Computed values

| Formula | Symmetry | Case | Theory | Remark | Result |
|---|---|---|---|---|---|
| shorted metal-insulator-metal capacitor with NiAl(110) electrodes and a wurtzite ZnO(0001) dielectric | - | t = 8 cation planes, NiAl (CsCl type) strained to film, abrupt, single-domain, planes numbered along +P | r²SCAN+rVV10 | not checked against measurements | layer-resolved out-of-plane cation–anion polar shift (cation layer 7) 0.65 Å; layer-resolved out-of-plane cation–anion polar shift (cation layer 8) 0.72 Å |
| MgZnSe<sub>2</sub> | #115 | Ir<sub>Mg</sub> center, ordered phase of the alloy | DD-RSH-CAM | - | PL band width W(300 K) for electron capture by the +1 state 0.39 eV |
| a-In-Zn-O (cation ratio In:Zn = 5:1) | - | O atom (bonded to 3 In and 1 Zn; to 5 In without the defect; 2.31 Å from the defect) at an O vacancy (charge +2; the missing O was bonded to 3 In and 1 Zn; nearest metals Zn at 1.3 Å, In at 2.3 Å, In at 2.4 Å, In at 2.9 Å and Zn at 3.2 Å) | LAK on r²SCAN geometries | such values missed their lab check; a learned potential made the glass; includes a lasting rearrangement of the glass | C_Q (e²qQ/h) of ¹⁷O 3.34 MHz |
| Si2N2O | Cmc21 | Cr on Si's site, charge -2, spin 2, about C1 symmetry, nucleus: N with 2 Si at 1.65 Å and 1 Cr at 2.02 Å, 2.02 Å from the atom with the most spin | PBEsol on HSE06 geometries | - | ¹⁴N Fermi contact hyperfine constant -3.44 MHz; axial part b of the ¹⁴N hyperfine interaction (A∥ = a<sub>iso</sub> + 2b) 0.25 MHz; C<sub>Q</sub>(¹⁴N) -1.34 MHz; spin density integrated over the atom's Voronoi cell 0.054 electrons |
| Nb | Im-3m | in shear on (112) along [11-1], other stresses relaxed | r2SCAN meta-GGA | - | modulus of rigidity at low strain 24.2 GPa |
| Si | Fd-3m | Ta on Si's site at the 90° Shockley partial, Burgers vector 1/6⟨112⟩, line along ⟨110⟩, glide plane (111), core structure: glide set, with the single-period reconstruction, one defect per 15.4 Å of line | r2SCAN meta-GGA | this method missed its lab check; the clean core has a lower form, which was corrected for | dislocation binding energy for a Fermi level 0.08 eV above the valence band maximum, positive if attractive 1.67 eV; dislocation binding energy for a Fermi level 0.59 eV above the valence band maximum, positive if attractive 1.82 eV |
| SiO<sub>2</sub> (amorphous, F coverage 4.1 nm⁻²) | - | etch step (*O)2SiF2 + CHF3(g) → (*O)SiF3 + *OCHF2 (CHF3 breaking the Si-O back bond; once the site has reacted with 1 HF), cleavage of the 1.60 Å bond of the Si initially coordinated by F at 1.56 and 1.57 Å and O at 1.60 and 1.60 Å, cell area 1.45 nm² | r²SCAN+rVV10 | one patch of a glass that a learned potential made; one site of one small amorphous model; the surface is metastable, as it has a lower form; charges from the smooth valence density | transition-state Bader charge summed over all atoms of the incoming gas -0.04 e; total Bader charge of the gas-derived atoms in the adsorbed product state -0.23 e |
| m-HfO<sub>2</sub> | - | (O<sub>i</sub> + Sn<sub>Hf</sub>) complex, charge +1, spin 1/2, about C1 symmetry, nucleus: Hf with 8 O at 2.09 to 2.27 Å, 2.16 Å from the atom with the most spin | HSE06 hybrid DFT | - | spin density integrated over the atom's Voronoi cell -0.013 electrons; local p-channel spin population (PAW-sphere projection) -0.001 electrons; N<sub>d</sub>↑ − N<sub>d</sub>↓ in the atom's PAW sphere -0.014 electrons |
| wurtzite GaN | #186 | (Si<sub>Ga</sub> + Mn<sub>Ga</sub>) complex, charge +1, Cs symmetry, local vibrational mode: the 2nd highest of 8 | r2SCAN meta-GGA | may lie within the host's longitudinal optical band | KE(N)/KE(mode) for N at 1.78 Å from defect Si (higher ratio of 2 such atoms) 0.32; proportion of the vibrational mode's kinetic energy localised on the silicon of the defect 0.25; KE(N)/KE(mode) for N at 1.78 Å from defect Si (lower ratio of 2 such atoms) 0.22; angle between the c axis and the displacement of the defect Si atom 88 ° |
| interstitial H defect in the near-interface region of an Al<sub>2</sub>O<sub>3</sub>/4H-SiC(0001) stack | - | interface 2, 4H-SiC(000-1) (C face) against a-Al<sub>2</sub>O<sub>3</sub>, site 0.4 Å into the Al<sub>2</sub>O<sub>3</sub>, nearest neighbours 1 C for charge +1 and 1 C for charge -1 | HSE06 hybrid DFT | one site in one model; a metastable level; the H stays a proton, with its electrons on the stack's own atoms; this method missed its lab check; includes rebonding | mass-weighted atomic displacement on charge capture or emission, ΔQ (+1/0) 13.8 amu^½ Å |
| amorphous In-Ga-Zn oxide (In:Ga:Zn = 3:1:1) | - | O atom (bonded to 3 In; 2.08 Å from the defect) at an O vacancy holding two H (charge +2; as one H on metal and a hydroxyl; the missing O was bonded to 1 In and 2 Ga; nearest metals Ga at 1.9 Å, Ga at 2.2 Å, In at 2.8 Å, In at 3.4 Å and In at 3.5 Å) | LAK on r²SCAN geometries | such values missed their lab check; a learned potential made the glass | C_Q (e²qQ/h) of ¹⁷O 3.02 MHz |
| N diffusion into the Mo(100) surface | - | initial state: most stable surface site, final state: most stable subsurface site down to 2.15 Å, moving atom: the most weakly adsorbed of 4 N per cell (5.0 nm⁻²), others remain adsorbed | r²SCAN+rVV10 on rescaled rev-vdW-DF2 geometries | not checked against measurements | overall energy barrier without zero-point correction 2.62 eV |
| one N2 molecule on free-standing pristine graphene | - | - | RPBE-D3(0) on r²SCAN+rVV10 geometries | r2SCAN+rVV10 missed its lab check on the few such cases measured; bonds of the sheet break open; one such state, which may not be the lowest | chemisorbed-state energy referenced to the gas phase 6.50 eV |
| β-Ga2O3 | C2/m | K on Ga's site, charge +2, spin 2, on the Ga site with 4 O at a mean 1.84 Å, about C1 symmetry, nucleus: O with 2 Ga at 1.87 to 1.96 Å and 1 K at 2.36 Å, 3.69 Å from the atom with the most spin | HSE06 hybrid DFT | a lower, rearranged state exists; the ground state is unsure | local p-channel spin population (PAW-sphere projection) 0.661 electrons |
| reaction of H<sub>3</sub>PO<sub>4</sub> with Ge(OGeH<sub>3</sub>)<sub>2</sub>(OH)–OGeH<sub>3</sub> (model compound for GeO<sub>2</sub>) that cleaves the Ge–O linkage in aqueous solution | - | 3 extra explicit H2O, [etchant] = 1 M, associative pathway | ωB97M-V/SMD//B3LYP-D4 | this method missed its lab check | relative electronic energy of the product complex (separated reactants set to zero) -50.7 kJ/mol |
| bare anatase TiO2(101) | - | surface Ti atom (bonded to 5 O, and to S of the adsorbate; 0.8 Å below the adsorbate-free surface's top heavy atom) beside intact adsorbed BuSH, coverage 0.86 per nm² | r²SCAN ΔSCF on r²SCAN+rVV10 geometries | its lab check passed, but had no case like this; its calibration, in a metal, may not carry over; less sure for a transition metal in a compound | Ti 2p3/2 core ionization energy (relative to the vacuum level of the surface with no adsorbate, calibrated using one experimental peak) 463.25 eV |
| reaction WOCl4(g) + 2 Zn(C2H5)2(g) → W(s) + 2 ZnCl2(g) + 3/2 C2H4(g) + 2 C2H6(g) + CO(g) + H2(g) | - | - | r²SCAN+rVV10//rev-vdW-DF2 | this method missed its lab check, putting depositions too far uphill | electronic reaction energy ΔE<sub>r</sub> -0.09 eV; free energy change of the reaction at 200 °C, 1 bar of each gas -3.16 eV; free energy change of the reaction at 300 °C, 1 bar of each gas -3.74 eV; free energy change of the reaction at 400 °C, 1 bar of each gas -4.30 eV |
| Pt(111) (clean surface) | - | ordered monolayer of the amine C6H7N (R-NH2 → RNH2*, R = phenyl), molecular coverage 3.75 nm⁻², 1 per periodic cell | r²SCAN+rVV10 on rev-vdW-DF2 geometries | not checked against measurements | monolayer formation energy per molecule from the uncoated substrate and the vapor (negative values favorable) -1.39 eV; Φ<sub>bare</sub> 5.85 eV |
| reaction Si3H8* → SiH3SiH2* + SiH3* on Si-terminated PtSi(011) (axes b < a < c) precovered with 3.8 CH2CHCH2 per nm² | - | lateral cell area: 1.58 nm² | rev-vdW-DF2 | not checked against measurements | reaction energy relative to isolated adsorbed species, without coadsorbate interactions -0.77 eV |
| a-Ga-Zn-O (cation ratio Ga:Zn = 5:1) | - | O atom (bonded to 3 Ga; 2.61 Å from the defect) at an O vacancy with two H 2.7 and 4.2 Å away (charge +2; as one H on metal and a hydroxyl; the missing O was bonded to 3 Ga; the metals nearest to the vacant site are Ga at 2.0 Å, Ga at 2.1 Å, Ga at 2.4 Å, Ga at 2.8 Å and Ga at 3.4 Å) | HSE06 on r²SCAN geometries | such values missed their lab check; a learned potential made the glass | C_Q (e²qQ/h) of ¹⁷O 4.77 MHz |
| fluorinated α-Al2O3(0001), with 15.3 bridging F per nm², then modified (O replaced by 2 F: 1.5 per nm²) | - | recoil ejection of AlF2 from the surface, COM kick to AlF<sub>2</sub> along the outward normal, 3 Al-F bonds to slab, group's Al at depth 1.10 Å from topmost atom, A<sub>cell</sub> = 1.37 nm², T = 0 K | r²SCAN molecular dynamics | not checked against measurements | estimated asymptotic outward kinetic energy of AlF<sub>2</sub> for an initial recoil energy of 11.42 eV 0.37 eV; estimated asymptotic outward kinetic energy of AlF<sub>2</sub> for an initial recoil energy of 12.32 eV 1.57 eV |
| Sb<sub>2</sub>Te<sub>3</sub> | - | primary knock-on tellurium atom, tetradymite structure, 6 bonded Sb neighbours, 140-atom simulation cell, 0 K, lattice from r2SCAN+rVV10, PKA velocity along [0.07 -1 0.93 0.13], misaligned 47° from the nearest bond direction, straight-line closest approach 1.9 Å to the Te atom 4.0 Å downstream, single MD trajectory after a 13.1 eV recoil | HSE06 on r²SCAN geometries | not checked against measurements | E<sub>stored</sub> (relaxed defect configuration) 3.74 eV |
| interstitial O near the interface of amorphous HfO2 on amorphous SiO2 | - | 3.4 Å into the amorphous HfO2 from interface 2, bonded to 2 O at charge +2, bonded to 4 Hf at charge -2 | HISS | one site in one model; its depth differs with its charge; the same calculation in HSE06 missed its lab check | U_eff (q = 0) 2.75 eV |
| adsorbate-free Ag (111) facet | - | O atom (in OH; bonded to H, and to 3 Ag of the surface) of the adsorbed product of the step H2O → OH* + H* (H2O dissociates at a bond to H), 0.87 nm⁻² coverage | PBEsol ΔSCF on r²SCAN+rVV10 geometries | not checked against measurements; the product may have lower forms | E<sub>B</sub>(O 1s) + Φ(adsorbate-free surface) − E<sub>B</sub>(O 1s of O bonded to 2 H in gas-phase H<sub>2</sub>O) -5.04 eV |
| O vacancy near the interface of SiO<sub>2</sub> on the polar faces of Al<sub>0.25</sub>Ga<sub>0.75</sub>N | - | interface 2 between Al<sub>0.25</sub>Ga<sub>0.75</sub>N (N face, (000-1)) and amorphous SiO<sub>2</sub>, 4.1 Å into the SiO<sub>2</sub>, 2 Si nearest neighbours | r2SCAN meta-GGA | one site in one model; shallow levels aren't counted | equilibrium charge state with E<sub>F</sub> = E<sub>VBM</sub> of Al<sub>0.25</sub>Ga<sub>0.75</sub>N 2 e; stable charge state at the CBM of Al<sub>0.25</sub>Ga<sub>0.75</sub>N 0.00 e |
| gas-phase reaction Ti(CH<sub>3</sub>O)<sub>2</sub>Cl<sub>2</sub> + CH<sub>3</sub>OH → Ti(CH<sub>3</sub>O)<sub>3</sub>Cl + HCl | - | - | ωB97X-D3(BJ) | - | entropy of the singlet transition state relative to the separated reactants at 298 K and 1 bar -167.2 J/(mol K); ZPE contribution to ΔH‡ relative to the separated reactants on the singlet surface -8.5 kJ/mol |
| Ta_5 on single-layer MoTe<sub>2</sub> | - | unreacted with the surface | rev-vdW-DF2 | the same calculation in r2SCAN+rVV10 missed its lab check; the flat form isn't level | E(heaped or upright) − E(flat-lying) -1.92 eV |
| fluorinated wurtzite ZnO(10-10) with 11.9 F per nm² | - | surface O atom (bonded to 2 Zn, and to Al of the adsorbate; 1.6 Å below the adsorbate-free surface's top heavy atom) beside reacted AlCl3 (split into AlCl2 (on F and O) and Cl (on Zn)), 0.75 nm⁻² coverage | r²SCAN ΔSCF on r²SCAN+rVV10 geometries | its lab check passed, but had no case like this; the surface is metastable, as it has a lower form; other products may be lower | O 1s core ionization energy (relative to the vacuum level of the surface with no adsorbate, calibrated using one experimental peak) 537.60 eV; XPS chemical shift of O 1s from the substrate component 0.42 eV; initial-state O 1s chemical shift referenced to the substrate signal -0.10 eV; final-state contribution to the O 1s core-level shift relative to the substrate peak 0.52 eV |
| polar orthorhombic (Pca21) Hf0.5Zr0.5O2 with Sr on 6.25% of the cation sites and W on 6.25% of the cation sites | - | stress-free, one quasi-random Hf14Zr14Sr2W2O64 cell, lowest unconstrained path found for polarization reversal in 32 formula units | DFT (PBEsol) | not checked against measurements | switching barrier E<sub>b</sub> 14.4 meV per formula unit |
| a-InGaZnO (In:Ga:Zn = 2:1:2) | - | Zn atom (bonded to 4 O; 3.92 Å from the defect) at interstitial H (charge -1; as a hydroxyl; nearest metals Zn at 2.4 Å, In at 2.5 Å, Zn at 2.6 Å, Zn at 3.0 Å and In at 3.0 Å) | LAK on r²SCAN geometries | such values missed their lab check; a learned potential made the glass; it may ionize in a larger cell; metals trap two of the electrons, and in HSE06 such forms are almost never as stable as charge +1; includes a lasting rearrangement of the glass | ⁶⁷Zn quadrupole coupling C_Q (eQV_zz/h) 39.8 MHz |
| a-In-Ga-O (cation ratio In:Ga = 1:5) | - | In atom (bonded to 6 O; 3.01 Å from the defect) at interstitial H (charge -1; as a hydroxyl; nearest metals Ga at 2.4 Å, In at 2.6 Å, Ga at 2.7 Å, Ga at 2.9 Å and Ga at 2.9 Å) | r2SCAN meta-GGA | such values missed their lab check, which had only other elements; a learned potential made the glass; metals trap two of the electrons, and in HSE06 such forms are almost never as stable as charge +1; the sign means little, as η is near 1 | ¹¹⁵In quadrupolar coupling constant C_Q 157 MHz; electric field gradient asymmetry parameter 0.94 |
| 4H-SiC | P63mc | Cl on C's site next to P on Si's site, in its lowest form at each charge | DD-r²SCAN | not checked against measurements | lowest principal value of the force dipole tensor at defect charge q = 0 (positive when it dilates the crystal) 12.6 eV; middle principal value of the elastic dipole tensor P<sub>ij</sub> at q = 0 (positive = expands the crystal) 18.1 eV; highest principal component of the elastic dipole tensor, P<sub>max</sub> (charge state 0, positive for expansion of the host) 23.3 eV |